Simulation summary

binary-encounter-Bethe (BEB) theory on G0W0 levels//ωB97X-D3(BJ) gives gaseous W(OH)3 (name: trihydroxotungsten) (remark: not checked against measurements; a ground state's spin is unsure) an electron-impact ionization rate coefficient (Maxwellian electrons, kT = 2 eV) of 6.4e-16 m³/s, an electron-impact ionization rate coefficient (Maxwellian electrons, kT = 3 eV) of 3.8e-15 m³/s, an electron-impact ionization rate coefficient (Maxwellian electrons, kT = 5 eV) of 2e-14 m³/s and an electron-impact ionization rate coefficient (Maxwellian electrons, kT = 10 eV) of 9e-14 m³/s.
binary-encounter-Bethe (BEB) theory on G0W0 levels//ωB97X-D3(BJ) predicts that gaseous ZnMe2(NMe3) (name: dimethyl(trimethylamine)zinc) (remark: not checked against measurements) has an electron-impact ionization rate coefficient (Maxwellian electrons, kT = 2 eV) of 5.8e-16 m³/s, an electron-impact ionization rate coefficient (Maxwellian electrons, kT = 3 eV) of 4.3e-15 m³/s, an electron-impact ionization rate coefficient (Maxwellian electrons, kT = 5 eV) of 2.7e-14 m³/s and an electron-impact ionization rate coefficient (Maxwellian electrons, kT = 10 eV) of 1.4e-13 m³/s.
binary-encounter-Bethe (BEB) theory on G0W0 levels//ωB97X-D3(BJ) gives gaseous Br2 (name: bromine) (remark: not checked against measurements) an electron-impact ionization rate coefficient (Maxwellian electrons, kT = 2 eV) of 2.5e-16 m³/s, an electron-impact ionization rate coefficient (Maxwellian electrons, kT = 3 eV) of 2.2e-15 m³/s, an electron-impact ionization rate coefficient (Maxwellian electrons, kT = 5 eV) of 1.4e-14 m³/s and an electron-impact ionization rate coefficient (Maxwellian electrons, kT = 10 eV) of 6.7e-14 m³/s.
binary-encounter-Bethe (BEB) theory on G0W0 levels//ωB97X-D3(BJ) predicts that gaseous GaMe2(NC4H8) (name: dimethyl(pyrrolidino)gallium) (remark: not checked against measurements) has an electron-impact ionization rate coefficient (Maxwellian electrons, kT = 2 eV) of 7.1e-16 m³/s, an electron-impact ionization rate coefficient (Maxwellian electrons, kT = 3 eV) of 5.2e-15 m³/s, an electron-impact ionization rate coefficient (Maxwellian electrons, kT = 5 eV) of 3.2e-14 m³/s and an electron-impact ionization rate coefficient (Maxwellian electrons, kT = 10 eV) of 1.7e-13 m³/s.
binary-encounter-Bethe (BEB) theory on G0W0 levels//ωB97X-D3(BJ) predicts that gaseous Fe(CO)4(OH2) (name: aquatetracarbonyliron) (remark: not checked against measurements) has an electron-impact ionization rate coefficient (Maxwellian electrons, kT = 2 eV) of 6.6e-16 m³/s, an electron-impact ionization rate coefficient (Maxwellian electrons, kT = 3 eV) of 3.9e-15 m³/s, an electron-impact ionization rate coefficient (Maxwellian electrons, kT = 5 eV) of 2.2e-14 m³/s and an electron-impact ionization rate coefficient (Maxwellian electrons, kT = 10 eV) of 1.1e-13 m³/s.
binary-encounter-Bethe (BEB) theory on G0W0 levels//ωB97X-D3(BJ) predicts that gaseous AsMe2 (name: dimethylarsenic) (remark: not checked against measurements) has an electron-impact ionization rate coefficient (Maxwellian electrons, kT = 2 eV) of 5.6e-16 m³/s, an electron-impact ionization rate coefficient (Maxwellian electrons, kT = 3 eV) of 3.6e-15 m³/s, an electron-impact ionization rate coefficient (Maxwellian electrons, kT = 5 eV) of 1.9e-14 m³/s and an electron-impact ionization rate coefficient (Maxwellian electrons, kT = 10 eV) of 8.8e-14 m³/s.
binary-encounter-Bethe (BEB) theory on G0W0 levels//ωB97X-D3(BJ) predicts that gaseous Zn(O2CH)2 (name: bis(formato)zinc) (remark: not checked against measurements) has an electron-impact ionization rate coefficient (Maxwellian electrons, kT = 2 eV) of 1.2e-16 m³/s, an electron-impact ionization rate coefficient (Maxwellian electrons, kT = 3 eV) of 1.2e-15 m³/s, an electron-impact ionization rate coefficient (Maxwellian electrons, kT = 5 eV) of 1e-14 m³/s and an electron-impact ionization rate coefficient (Maxwellian electrons, kT = 10 eV) of 6.3e-14 m³/s.
binary-encounter-Bethe (BEB) theory on G0W0 levels//ωB97X-D3(BJ) predicts that gaseous Si(NHSiMe3) (name: (trimethylsilylamido)silicon) (remark: not checked against measurements) has an electron-impact ionization rate coefficient (Maxwellian electrons, kT = 2 eV) of 1.3e-15 m³/s, an electron-impact ionization rate coefficient (Maxwellian electrons, kT = 3 eV) of 7e-15 m³/s, an electron-impact ionization rate coefficient (Maxwellian electrons, kT = 5 eV) of 3.5e-14 m³/s and an electron-impact ionization rate coefficient (Maxwellian electrons, kT = 10 eV) of 1.6e-13 m³/s.
binary-encounter-Bethe (BEB) theory on G0W0 levels//ωB97X-D3(BJ) gives gaseous Ti(NEtMe)2 (name: bis(ethylmethylamido)titanium) (remark: not checked against measurements) an electron-impact ionization rate coefficient (Maxwellian electrons, kT = 2 eV) of 2.1e-15 m³/s, an electron-impact ionization rate coefficient (Maxwellian electrons, kT = 3 eV) of 1e-14 m³/s, an electron-impact ionization rate coefficient (Maxwellian electrons, kT = 5 eV) of 5.1e-14 m³/s and an electron-impact ionization rate coefficient (Maxwellian electrons, kT = 10 eV) of 2.2e-13 m³/s.
binary-encounter-Bethe (BEB) theory on G0W0 levels//ωB97X-D3(BJ) gives gaseous YCl2(OEt) (name: dichloro(ethoxo)yttrium) (remark: not checked against measurements) an electron-impact ionization rate coefficient (Maxwellian electrons, kT = 2 eV) of 4.1e-16 m³/s, an electron-impact ionization rate coefficient (Maxwellian electrons, kT = 3 eV) of 3.7e-15 m³/s, an electron-impact ionization rate coefficient (Maxwellian electrons, kT = 5 eV) of 2.6e-14 m³/s and an electron-impact ionization rate coefficient (Maxwellian electrons, kT = 10 eV) of 1.3e-13 m³/s.
binary-encounter-Bethe (BEB) theory on G0W0 levels//ωB97X-D3(BJ) predicts that gaseous GeH(NH2)3 (name: triaminogermane) (remark: not checked against measurements) has an electron-impact ionization rate coefficient (Maxwellian electrons, kT = 2 eV) of 3.6e-16 m³/s, an electron-impact ionization rate coefficient (Maxwellian electrons, kT = 3 eV) of 2.8e-15 m³/s, an electron-impact ionization rate coefficient (Maxwellian electrons, kT = 5 eV) of 1.7e-14 m³/s and an electron-impact ionization rate coefficient (Maxwellian electrons, kT = 10 eV) of 8.7e-14 m³/s.
binary-encounter-Bethe (BEB) theory on G0W0 levels//ωB97X-D3(BJ) predicts that gaseous Ru(acac)2(CO) (name: bis(acetylacetonato)(carbonyl)ruthenium) (remark: not checked against measurements) has an electron-impact ionization rate coefficient (Maxwellian electrons, kT = 2 eV) of 1.6e-15 m³/s, an electron-impact ionization rate coefficient (Maxwellian electrons, kT = 3 eV) of 1e-14 m³/s, an electron-impact ionization rate coefficient (Maxwellian electrons, kT = 5 eV) of 5.8e-14 m³/s and an electron-impact ionization rate coefficient (Maxwellian electrons, kT = 10 eV) of 2.9e-13 m³/s.
binary-encounter-Bethe (BEB) theory on G0W0 levels//ωB97X-D3(BJ) gives gaseous PF4 (name: phosphorus tetrafluoride) (remark: not checked against measurements) an electron-impact ionization rate coefficient (Maxwellian electrons, kT = 2 eV) of 3e-17 m³/s, an electron-impact ionization rate coefficient (Maxwellian electrons, kT = 3 eV) of 3.5e-16 m³/s, an electron-impact ionization rate coefficient (Maxwellian electrons, kT = 5 eV) of 3.6e-15 m³/s and an electron-impact ionization rate coefficient (Maxwellian electrons, kT = 10 eV) of 2.8e-14 m³/s.
binary-encounter-Bethe (BEB) theory on G0W0 levels//ωB97X-D3(BJ) gives gaseous HfF2 (name: hafnium difluoride) (remark: not checked against measurements; the spin-orbit correction may lower a closed shell slightly too much) an electron-impact ionization rate coefficient (Maxwellian electrons, kT = 2 eV) of 7.5e-16 m³/s, an electron-impact ionization rate coefficient (Maxwellian electrons, kT = 3 eV) of 3.7e-15 m³/s, an electron-impact ionization rate coefficient (Maxwellian electrons, kT = 5 eV) of 1.6e-14 m³/s and an electron-impact ionization rate coefficient (Maxwellian electrons, kT = 10 eV) of 6.1e-14 m³/s.
binary-encounter-Bethe (BEB) theory on Hartree-Fock orbitals with an ωB97M-V threshold gives gaseous LaCl3(thf) (name: trichloro(tetrahydrofuran)lanthanum) (remark: not checked against measurements) an electron-impact ionization rate coefficient (Maxwellian electrons, kT = 2 eV) of 4.7e-16 m³/s, an electron-impact ionization rate coefficient (Maxwellian electrons, kT = 3 eV) of 4.4e-15 m³/s, an electron-impact ionization rate coefficient (Maxwellian electrons, kT = 5 eV) of 3.1e-14 m³/s and an electron-impact ionization rate coefficient (Maxwellian electrons, kT = 10 eV) of 1.7e-13 m³/s.
binary-encounter-Bethe (BEB) theory on G0W0 levels//ωB97X-D3(BJ) predicts that gaseous Ru(CO)4(OH2) (name: aquatetracarbonylruthenium) (remark: not checked against measurements) has an electron-impact ionization rate coefficient (Maxwellian electrons, kT = 2 eV) of 9.1e-16 m³/s, an electron-impact ionization rate coefficient (Maxwellian electrons, kT = 3 eV) of 5.3e-15 m³/s, an electron-impact ionization rate coefficient (Maxwellian electrons, kT = 5 eV) of 2.8e-14 m³/s and an electron-impact ionization rate coefficient (Maxwellian electrons, kT = 10 eV) of 1.4e-13 m³/s.
binary-encounter-Bethe (BEB) theory on G0W0 levels//ωB97X-D3(BJ) predicts that gaseous Ga(OH) (name: hydroxogallium) (remark: not checked against measurements) has an electron-impact ionization rate coefficient (Maxwellian electrons, kT = 2 eV) of 2e-16 m³/s, an electron-impact ionization rate coefficient (Maxwellian electrons, kT = 3 eV) of 1.4e-15 m³/s, an electron-impact ionization rate coefficient (Maxwellian electrons, kT = 5 eV) of 8.4e-15 m³/s and an electron-impact ionization rate coefficient (Maxwellian electrons, kT = 10 eV) of 3.9e-14 m³/s.
binary-encounter-Bethe (BEB) theory on G0W0 levels//ωB97X-D3(BJ) predicts that gaseous GaMe(NCO) (name: (isocyanato)(methyl)gallium) (remark: not checked against measurements) has an electron-impact ionization rate coefficient (Maxwellian electrons, kT = 2 eV) of 3.3e-16 m³/s, an electron-impact ionization rate coefficient (Maxwellian electrons, kT = 3 eV) of 2.4e-15 m³/s, an electron-impact ionization rate coefficient (Maxwellian electrons, kT = 5 eV) of 1.4e-14 m³/s and an electron-impact ionization rate coefficient (Maxwellian electrons, kT = 10 eV) of 7.4e-14 m³/s.
binary-encounter-Bethe (BEB) theory on G0W0 levels//ωB97X-D3(BJ) gives gaseous Ag(CNMe) (name: (methyl isocyanide)silver) (remark: not checked against measurements) an electron-impact ionization rate coefficient (Maxwellian electrons, kT = 2 eV) of 2.3e-15 m³/s, an electron-impact ionization rate coefficient (Maxwellian electrons, kT = 3 eV) of 8.8e-15 m³/s, an electron-impact ionization rate coefficient (Maxwellian electrons, kT = 5 eV) of 3.2e-14 m³/s and an electron-impact ionization rate coefficient (Maxwellian electrons, kT = 10 eV) of 1.2e-13 m³/s.
binary-encounter-Bethe (BEB) theory on G0W0 levels//ωB97X-D3(BJ) predicts that gaseous BBr2 (name: boron dibromide) (remark: not checked against measurements) has an electron-impact ionization rate coefficient (Maxwellian electrons, kT = 2 eV) of 3.6e-16 m³/s, an electron-impact ionization rate coefficient (Maxwellian electrons, kT = 3 eV) of 2.8e-15 m³/s, an electron-impact ionization rate coefficient (Maxwellian electrons, kT = 5 eV) of 1.7e-14 m³/s and an electron-impact ionization rate coefficient (Maxwellian electrons, kT = 10 eV) of 8.2e-14 m³/s.
binary-encounter-Bethe (BEB) theory on G0W0 levels//ωB97X-D3(BJ) gives gaseous ReCl4 (name: rhenium tetrachloride) (remark: not checked against measurements) an electron-impact ionization rate coefficient (Maxwellian electrons, kT = 2 eV) of 4.4e-16 m³/s, an electron-impact ionization rate coefficient (Maxwellian electrons, kT = 3 eV) of 3.8e-15 m³/s, an electron-impact ionization rate coefficient (Maxwellian electrons, kT = 5 eV) of 2.6e-14 m³/s and an electron-impact ionization rate coefficient (Maxwellian electrons, kT = 10 eV) of 1.4e-13 m³/s.
binary-encounter-Bethe (BEB) theory on G0W0 levels//ωB97X-D3(BJ) predicts that gaseous Ga(NMe2)2 (name: bis(dimethylamido)gallium) (remark: not checked against measurements) has an electron-impact ionization rate coefficient (Maxwellian electrons, kT = 2 eV) of 1e-15 m³/s, an electron-impact ionization rate coefficient (Maxwellian electrons, kT = 3 eV) of 6.2e-15 m³/s, an electron-impact ionization rate coefficient (Maxwellian electrons, kT = 5 eV) of 3.3e-14 m³/s and an electron-impact ionization rate coefficient (Maxwellian electrons, kT = 10 eV) of 1.5e-13 m³/s.
binary-encounter-Bethe (BEB) theory on G0W0 levels//ωB97X-D3(BJ) predicts that gaseous TeF6 (name: tellurium hexafluoride) (remark: not checked against measurements) has an electron-impact ionization rate coefficient (Maxwellian electrons, kT = 2 eV) of 1.2e-17 m³/s, an electron-impact ionization rate coefficient (Maxwellian electrons, kT = 3 eV) of 2.7e-16 m³/s, an electron-impact ionization rate coefficient (Maxwellian electrons, kT = 5 eV) of 3.8e-15 m³/s and an electron-impact ionization rate coefficient (Maxwellian electrons, kT = 10 eV) of 3.6e-14 m³/s.
binary-encounter-Bethe (BEB) theory on G0W0 levels//ωB97X-D3(BJ) predicts that gaseous AlEt2Cl (name: chlorodiethylaluminium) (remark: not checked against measurements) has an electron-impact ionization rate coefficient (Maxwellian electrons, kT = 2 eV) of 4e-16 m³/s, an electron-impact ionization rate coefficient (Maxwellian electrons, kT = 3 eV) of 3.6e-15 m³/s, an electron-impact ionization rate coefficient (Maxwellian electrons, kT = 5 eV) of 2.5e-14 m³/s and an electron-impact ionization rate coefficient (Maxwellian electrons, kT = 10 eV) of 1.3e-13 m³/s.
binary-encounter-Bethe (BEB) theory on G0W0 levels//ωB97X-D3(BJ) gives gaseous Hf(MeCp)2 (name: bis(methylcyclopentadienyl)hafnium) (remark: not checked against measurements; a ground state's spin is unsure) an electron-impact ionization rate coefficient (Maxwellian electrons, kT = 2 eV) of 5.2e-15 m³/s, an electron-impact ionization rate coefficient (Maxwellian electrons, kT = 3 eV) of 2.1e-14 m³/s, an electron-impact ionization rate coefficient (Maxwellian electrons, kT = 5 eV) of 8.4e-14 m³/s and an electron-impact ionization rate coefficient (Maxwellian electrons, kT = 10 eV) of 3.2e-13 m³/s.
binary-encounter-Bethe (BEB) theory on G0W0 levels//ωB97X-D3(BJ) gives gaseous Ru(C4H6) (name: (butadiene)ruthenium) (remark: not checked against measurements) an electron-impact ionization rate coefficient (Maxwellian electrons, kT = 2 eV) of 2.3e-15 m³/s, an electron-impact ionization rate coefficient (Maxwellian electrons, kT = 3 eV) of 1.1e-14 m³/s, an electron-impact ionization rate coefficient (Maxwellian electrons, kT = 5 eV) of 4.7e-14 m³/s and an electron-impact ionization rate coefficient (Maxwellian electrons, kT = 10 eV) of 1.8e-13 m³/s.
binary-encounter-Bethe (BEB) theory on G0W0 levels//ωB97X-D3(BJ) predicts that gaseous Et2O (name: diethyl ether) (remark: not checked against measurements) has an electron-impact ionization rate coefficient (Maxwellian electrons, kT = 2 eV) of 1.9e-16 m³/s, an electron-impact ionization rate coefficient (Maxwellian electrons, kT = 3 eV) of 1.9e-15 m³/s, an electron-impact ionization rate coefficient (Maxwellian electrons, kT = 5 eV) of 1.4e-14 m³/s and an electron-impact ionization rate coefficient (Maxwellian electrons, kT = 10 eV) of 8.5e-14 m³/s.
binary-encounter-Bethe (BEB) theory on Hartree-Fock orbitals with an ωB97M-V threshold predicts that gaseous FeH2 (name: iron dihydride) (remark: not checked against measurements) has an electron-impact ionization rate coefficient (Maxwellian electrons, kT = 2 eV) of 1.9e-16 m³/s.
binary-encounter-Bethe (BEB) theory on G0W0 levels//ωB97X-D3(BJ) predicts that gaseous FeOCl2 (name: dichlorooxoiron) (remark: not checked against measurements) has an electron-impact ionization rate coefficient (Maxwellian electrons, kT = 2 eV) of 1.5e-16 m³/s, an electron-impact ionization rate coefficient (Maxwellian electrons, kT = 3 eV) of 1.6e-15 m³/s, an electron-impact ionization rate coefficient (Maxwellian electrons, kT = 5 eV) of 1.2e-14 m³/s and an electron-impact ionization rate coefficient (Maxwellian electrons, kT = 10 eV) of 7e-14 m³/s.
binary-encounter-Bethe (BEB) theory on G0W0 levels//ωB97X-D3(BJ) gives gaseous WCl3(NH2) (name: amidotrichlorotungsten) (remark: not checked against measurements) an electron-impact ionization rate coefficient (Maxwellian electrons, kT = 2 eV) of 6.4e-16 m³/s, an electron-impact ionization rate coefficient (Maxwellian electrons, kT = 3 eV) of 4.7e-15 m³/s, an electron-impact ionization rate coefficient (Maxwellian electrons, kT = 5 eV) of 2.8e-14 m³/s and an electron-impact ionization rate coefficient (Maxwellian electrons, kT = 10 eV) of 1.4e-13 m³/s.
binary-encounter-Bethe (BEB) theory on G0W0 levels//ωB97X-D3(BJ) gives gaseous MoOS2 (name: oxodisulfidomolybdenum) (remark: not checked against measurements) an electron-impact ionization rate coefficient (Maxwellian electrons, kT = 2 eV) of 5.8e-16 m³/s, an electron-impact ionization rate coefficient (Maxwellian electrons, kT = 3 eV) of 4.4e-15 m³/s, an electron-impact ionization rate coefficient (Maxwellian electrons, kT = 5 eV) of 2.5e-14 m³/s and an electron-impact ionization rate coefficient (Maxwellian electrons, kT = 10 eV) of 1.2e-13 m³/s.
binary-encounter-Bethe (BEB) theory on G0W0 levels//ωB97X-D3(BJ) gives gaseous Zr(NH2) (name: amidozirconium) (remark: not checked against measurements; a ground state's spin is unsure) an electron-impact ionization rate coefficient (Maxwellian electrons, kT = 2 eV) of 3.4e-15 m³/s, an electron-impact ionization rate coefficient (Maxwellian electrons, kT = 3 eV) of 1.3e-14 m³/s, an electron-impact ionization rate coefficient (Maxwellian electrons, kT = 5 eV) of 4.3e-14 m³/s and an electron-impact ionization rate coefficient (Maxwellian electrons, kT = 10 eV) of 1.3e-13 m³/s.